Simulation summary

As measured, AsI3 (R-3) has a band gap of 2.08 eV (293 K, indirect, optical absorption). LDA gives AsI3 (space group R-3) a computed band gap Eg of 1.91 eV. GGA-PBEsol gives the (110) surface of β1-NiZn (space group P4/mmm) (5.7 Å film) a work function φ of 4.63 eV.